Calculated properties

We ran r²SCAN+rVV10 on amorphous Ge89Ga11 oxide (remark: a learned potential made the glass) and found that its ρ is 3.739 g/cm^3, its Young's modulus is 39.7 GPa, its average cation coordination is 4.06, its mean bond distance is 1.762 Å and its formation energy is -1.72 eV atom⁻¹.

We ran r²SCAN with HSE06's shift on non-crystalline 76.5SiO2·18.5P2O5·4.9Y2O3 (remark: a learned potential made the glass) and found that its calculated optical band gap (Tauc) is 7.15 eV and its RI at 633 nm is 1.508.

We ran r2SCAN meta-GGA on a-Fe72B28 (remark: a learned potential made the glass) and found that its ρ is 7.183 g/cm^3, its average coordination number Z is 12.0, its mean bond distance is 2.421 Å and its formation energy is -0.0142 eV atom⁻¹.

We ran r2SCAN meta-GGA on a-Fe48Co17B14P21 (remark: a learned potential made the glass) and found that its ρ is 6.907 g/cm^3, its average coordination number Z is 11.2, its mean bond distance is 2.441 Å and its formation energy is -0.120 eV atom⁻¹.

We ran HSE06 hybrid DFT on non-crystalline Sb19Te81 (remark: a learned potential made the glass) and found that its calculated band gap (tail states excluded) is 1.03 eV.

When non-crystalline 60.1ZrO2·22.7Nb2O5·17.2TiO2 is calculated with r²SCAN with HSE06's shift (remark: a learned potential made the glass), the calculated optical band gap (Tauc) is 4.22 eV and the RI at 633 nm is 2.235.

When non-crystalline C91H9 (at.%, mass density 2.639 g cm⁻³) is calculated with r²SCAN+rVV10 (remark: a learned potential made the glass), the Young's modulus is 424 GPa, the average coordination number Z is 3.37, the mean bond distance is 1.480 Å, the formation energy is 0.526 eV atom⁻¹ and the pressure (−Tr(σ)/3) is 7.7 GPa.

When amorphous In76Si24 oxide is calculated with r²SCAN+rVV10 (remark: a learned potential made the glass), the ρ is 5.857 g/cm^3, the Young's modulus is 97.4 GPa, the average cation coordination is 5.27, the mean bond distance is 2.059 Å and the formation energy is -2.10 eV atom⁻¹.

We ran r²SCAN+rVV10 on non-crystalline (Al2O3)0.74(La2O3)0.26 (remark: a learned potential made the glass) and found that its ρ is 4.215 g/cm^3, its Young's modulus is 115 GPa, its average cation coordination is 5.18, its mean bond distance is 2.060 Å and its formation energy is -3.38 eV atom⁻¹.

We ran r²SCAN+rVV10 on non-crystalline 63.1SiO2·29.9GeO2·7P2O5 (remark: a learned potential made the glass) and found that its ρ is 2.675 g/cm^3, its Young's modulus is 54.2 GPa, its average cation coordination is 4.04, its mean bond distance is 1.649 Å and its formation energy is -2.53 eV atom⁻¹.

When amorphous Ge50Sb6Se44 is calculated with r2SCAN meta-GGA (remark: a learned potential made the glass), the static dielectric constant ε0 is 22.2.

When non-crystalline Ge30Te19Se51 is calculated with r²SCAN with HSE06's shift (remark: a learned potential made the glass; this method failed a lab check: Tauc gap, between like materials), the calculated optical band gap (Tauc) is 1.23 eV.